crystal  symmetry  case  method  remark  result
L12 AlPt3  -  r2SCAN-relaxed structure  r²SCAN + SOC + Boltzmann transport with a constant relaxation time  the same calculation in r2SCAN missed its lab check on Hall coefficients for a constant mean free path; the lattice has imaginary phonons at 295 K in one or more functionals  ordinary weak-field Hall coefficient at 295 K (negative if electron-like) 0.891 ×10⁻¹⁰ m³/C
zirconium carbosulfide MAX phase  -  r2SCAN-relaxed structure  r²SCAN + Boltzmann transport with a constant relaxation time  this method missed its lab check on Hall coefficients for a constant mean free path; so anisotropic that a polycrystal's value can lie far from the mean  ordinary weak-field Hall coefficient at 295 K (negative if electron-like) (field along a) -22.3 ×10⁻¹⁰ m³/C; ordinary weak-field Hall coefficient at 295 K (negative if electron-like) (field along c) -9.39 ×10⁻¹⁰ m³/C; ordinary weak-field Hall coefficient at 295 K (negative if electron-like) (averaged over directions) -18.0 ×10⁻¹⁰ m³/C
Lu2Pd2In  P4/mbm  r2SCAN structure  PBEsol + Boltzmann transport with a constant relaxation time  the same calculation in r2SCAN missed its lab check on Hall coefficients for a constant mean free path  ordinary weak-field Hall coefficient at 295 K (negative if electron-like) (field along a) -1.03 ×10⁻¹⁰ m³/C; ordinary weak-field Hall coefficient at 295 K (negative if electron-like) (field along c) -3.17 ×10⁻¹⁰ m³/C; ordinary weak-field Hall coefficient at 295 K (negative if electron-like) (averaged over directions) -1.75 ×10⁻¹⁰ m³/C
orthorhombic divanadium phosphide  Pnma  DFT-r2SCAN optimised structure, b0 < a0 < c0  HSE06 + Boltzmann transport with a constant relaxation time  the same calculation in r2SCAN missed its lab check on Hall coefficients for a constant mean free path  ordinary weak-field Hall coefficient at 295 K (negative if electron-like) (field along a) -1.47 ×10⁻¹⁰ m³/C; ordinary weak-field Hall coefficient at 295 K (negative if electron-like) (field along b) -3.46 ×10⁻¹⁰ m³/C; ordinary weak-field Hall coefficient at 295 K (negative if electron-like) (field along c) -2.27 ×10⁻¹⁰ m³/C; ordinary weak-field Hall coefficient at 295 K (negative if electron-like) (averaged over directions) -2.40 ×10⁻¹⁰ m³/C
orthorhombic NiW2B2  Immm  lattice parameters a < b < c  r²SCAN + Boltzmann transport with electron-phonon scattering  this method missed its lab check on Hall coefficients for a constant mean free path  ordinary weak-field Hall coefficient at 295 K (negative if electron-like) (field along a) 15.8 ×10⁻¹⁰ m³/C; ordinary weak-field Hall coefficient at 295 K (negative if electron-like) (field along b) -3.30 ×10⁻¹⁰ m³/C; ordinary weak-field Hall coefficient at 295 K (negative if electron-like) (field along c) 8.59 ×10⁻¹⁰ m³/C; ordinary weak-field Hall coefficient at 295 K (negative if electron-like) (averaged over directions) 7.02 ×10⁻¹⁰ m³/C; phonon-limited Hall mobility at 295 K (from the means over directions) 30 cm²/(V s)
NaPt3B  P6/mmm  r2SCAN structure  HSE06 + Boltzmann transport with a constant relaxation time  the same calculation in r2SCAN missed its lab check on Hall coefficients for a constant mean free path; a component's sign depends on the scattering that is assumed  ordinary weak-field Hall coefficient at 295 K (negative if electron-like) (field along a) -1.21 ×10⁻¹⁰ m³/C; ordinary weak-field Hall coefficient at 295 K (negative if electron-like) (field along c) -1.74 ×10⁻¹⁰ m³/C; ordinary weak-field Hall coefficient at 295 K (negative if electron-like) (averaged over directions) -1.38 ×10⁻¹⁰ m³/C
D022 titanium trialuminide  I4/mmm  r2SCAN-relaxed structure  HSE06 + Boltzmann transport with a constant relaxation time  the same calculation in r2SCAN missed its lab check on Hall coefficients for a constant mean free path; a component's sign depends on the scattering that is assumed  ordinary weak-field Hall coefficient at 295 K (negative if electron-like) (field along a) -0.402 ×10⁻¹⁰ m³/C; ordinary weak-field Hall coefficient at 295 K (negative if electron-like) (field along c) 1.63 ×10⁻¹⁰ m³/C; ordinary weak-field Hall coefficient at 295 K (negative if electron-like) (averaged over directions) 0.276 ×10⁻¹⁰ m³/C
cubic Sn7Os3  Im-3m  r2SCAN-relaxed structure  r²SCAN + SOC + Boltzmann transport with a constant relaxation time  the same calculation in r2SCAN missed its lab check on Hall coefficients for a constant mean free path  ordinary weak-field Hall coefficient at 295 K (negative if electron-like) 30.6 ×10⁻¹⁰ m³/C
tetragonal PbAu2Ca2  P4/mbm  r2SCAN-relaxed structure  r²SCAN + SOC + Boltzmann transport with a constant mean free path  the same calculation in r2SCAN missed its lab check; the mean Hall coefficient's sign depends on the scattering that is assumed  ordinary weak-field Hall coefficient at 295 K (negative if electron-like) (field along a) 0.363 ×10⁻¹⁰ m³/C; ordinary weak-field Hall coefficient at 295 K (negative if electron-like) (field along c) -0.335 ×10⁻¹⁰ m³/C; ordinary weak-field Hall coefficient at 295 K (negative if electron-like) (averaged over directions) 0.130 ×10⁻¹⁰ m³/C
hexagonal PbCdCa  P-62m  r2SCAN-relaxed structure  HSE06 + Boltzmann transport with a constant mean free path  the same calculation in r2SCAN missed its lab check; a component's sign depends on the scattering that is assumed  ordinary weak-field Hall coefficient at 295 K (negative if electron-like) (field along a) -24.6 ×10⁻¹⁰ m³/C; ordinary weak-field Hall coefficient at 295 K (negative if electron-like) (field along c) -9.34 ×10⁻¹⁰ m³/C; ordinary weak-field Hall coefficient at 295 K (negative if electron-like) (averaged over directions) -19.5 ×10⁻¹⁰ m³/C
monoclinic Os3Ca2B5  C2  r2SCAN-optimized geometry with lattice parameters b < c < a  PBEsol + Boltzmann transport with a constant mean free path  the same calculation in r2SCAN missed its lab check; the mean Hall coefficient's sign depends on the scattering that is assumed  ordinary weak-field Hall coefficient at 295 K (negative if electron-like) (averaged over directions) -0.082 ×10⁻¹⁰ m³/C
tetragonal TlPt5Si  P4/mmm  r2SCAN-relaxed structure  PBEsol + Boltzmann transport with a constant relaxation time  the same calculation in r2SCAN missed its lab check on Hall coefficients for a constant mean free path  ordinary weak-field Hall coefficient at 295 K (negative if electron-like) (field along a) 5.70 ×10⁻¹⁰ m³/C; ordinary weak-field Hall coefficient at 295 K (negative if electron-like) (field along c) 2.30 ×10⁻¹⁰ m³/C; ordinary weak-field Hall coefficient at 295 K (negative if electron-like) (averaged over directions) 4.56 ×10⁻¹⁰ m³/C